amorphous Si2N2O with surface NH2 (1.7 nm⁻²), OH (3.4 nm⁻²) and NH (3.4 nm⁻²), band of the bend of OH bonded to Si (mixed with the rock of NH2 bonded to Si; antisymmetric Si-N stretch of NH bonded to two Si; the 3rd highest in wavenumber of 3 such; one mode per cell), 1.2 nm² cell by r²SCAN+rVV10 (remark: not checked against measurements; one small patch, and a learned potential made the glass) → infrared intensity (per cell, field normal to the surface) 13 km/mol
α-cristobalite SiO2(101) slab bearing 4.9 single silanols (≡Si-OH) per square nanometer of surface, band of the O-H stretch of hydrogen-bonded OH bonded to Si (one mode per cell) at the reacting site before the step O-HfCl3* + MeOH → O-HfCl2(OMe)* + HCl (earlier: HfCl4 binds at O-H and loses Cl as HCl), 1.6 nm² cell by r²SCAN+rVV10 (remark: not checked against measurements) → infrared intensity (per cell, field normal to the surface) 110 km/mol
otherwise H-saturated Si(110) surface, band of the Si-H stretch of SiH bonded to three Si (2 modes per cell) at the reacting site before the step SiH2CH3* → SiH* + CH4(g) (at two bonded surface atoms (Si-SiH2CH3 and Si-H)), 1.3 nm² cell by DFT (PBEsol) (remark: not checked against measurements) → infrared intensity (per cell, field normal to the surface) 10 km/mol
β-Si3N4(0001) with NH2 and NH coverages of 6.0 and 6.0 nm⁻², band of the antisymmetric N-H stretch of weakly hydrogen-bonded NH2 bonded to Si (one mode per cell) at the reacting site after the step N-H* + Hf(NEtMe)4 → N-Hf(NEtMe)3* + HNEtMe, 1.5 nm² cell by rev-vdW-DF2 (remark: not checked against measurements; the product may have lower forms) → infrared intensity (per cell, field normal to the surface) 0.1 km/mol
4H-SiC(0001) with 1 ML of OH atop the surface Si atoms, band of the Si-O stretch of OH bonded to Si (mixed with the rock of CH3 bonded to Si; 2 modes per cell) at the reacting site after the step O-H* + SiMe3(NMe2) → O-SiMe3* + HNMe2, 1.0 nm² cell by DFT (PBEsol) (remark: not checked against measurements; an idealized termination; the product may have lower forms) → infrared intensity (per cell, field normal to the surface) 36 km/mol
amorphous InGaZnO4 with 6.9 OH per nm², band of the O-H stretch of hydrogen-bonded OH bonded to two Zn (one mode per cell) at the reacting site after the step O-SiH3* + H2O → O-SiH2(OH)* + H2 (earlier: SiH3(NiPr2) binds at O-H and loses NiPr2 as HNiPr2), 1.2 nm² cell by r²SCAN+rVV10 (remark: not checked against measurements; one small patch, and a learned potential made the glass; the product may have lower forms) → infrared intensity (per cell, field normal to the surface) 49 km/mol
Ru(0001), with a quarter layer of O in hcp hollows (2×2), band of the Hf-Cl stretch of Cl bonded to Hf (one mode per cell) at the reacting site after the step HfCl4 → HfCl3* + Cl*, 1.0 nm² cell by DFT (PBEsol) (remark: not checked against measurements; the product may have lower forms) → infrared intensity (per cell, field normal to the surface) 40 km/mol
hydroxyl-terminated α-Al2O3(0001) (15.3 μ-OH/nm²), band of the umbrella of CH3 bonded to Si (3 modes per cell) at the reacting site before the step O-SiMe3* + ZnEt2 → O-ZnEt* + SiMe3Et (earlier: SiMe3(NMe2) binds at O-H and loses NMe2 as HNMe2), 1.4 nm² cell by DFT (PBEsol) (remark: not checked against measurements) → infrared intensity (per cell, field normal to the surface) 33 km/mol
bare Mo(110), band of the symmetric Mo-C stretch of C bonded to two C and two Mo (mixed with the symmetric Mo-C stretch of CH bonded to two C and two Mo; skeletal bend at CH bonded to two C and two Mo; one mode per cell) at the reacting site after the step C5H5* → C5H4* + H* (earlier: Cp is adsorbed alone), 1.1 nm² cell by rev-vdW-DF2 (remark: not checked against measurements; the product may have lower forms) → infrared intensity (per cell, field normal to the surface) 0.4 km/mol
bare (-111) surface of monoclinic HfO2, band of the Mo-O stretch of O bonded to Hf and Mo (one mode per cell) at the reacting site after the step MoCl5 → MoCl4* + Cl*, 1.3 nm² cell by rev-vdW-DF2 (remark: not checked against measurements; the product may have lower forms) → infrared intensity (per cell, field normal to the surface) 50 km/mol
AlN(10-10), with one NH2 on each top Al and one H on each top N, band of the rock of NH2 bonded to Al (6 modes per cell) at the reacting site before the step N-H* + MoO2Cl2 → N-MoO2Cl* + HCl, 0.9 nm² cell by DFT (PBEsol) (remark: not checked against measurements; rough, from few k-points) → infrared intensity (per cell, summed over both in-plane directions) 220 km/mol
bare (110)-oriented W, band of the C-H stretch of CH3 bonded to Si and W (the lower in wavenumber of 2 such; 2 modes per cell) at the reacting site after the step SiMe3(NMe2) → SiMe3* + NMe2*, 1.1 nm² cell by r²SCAN+rVV10 (remark: not checked against measurements; the product may have lower forms) → infrared intensity (per cell, field normal to the surface) 0.4 km/mol